{"compound": "Mg₃Zn₁₂GeF₃₂", "space_group": "Cmmm, #65", "method": "r²SCAN+rVV10", "E_form [eV atom⁻¹]": -2.81}
{"compound": "MnCrTiO₇ (manganese chromium titanium oxide)", "space_group": "P3̄, #147", "method": "r²SCAN+U+rVV10", "E_form [eV atom⁻¹]": -2.11}
{"compound": "Cu₂BeSiTeSe₃", "space_group": "Pc, #7", "method": "HSEsol", "E_form [eV atom⁻¹]": -0.49}
{"compound": "CdSnF₄ (cadmium tin fluoride)", "space_group": "Pnna, #52", "method": "GGA-PBEsol", "E_form [eV atom⁻¹]": -2.18}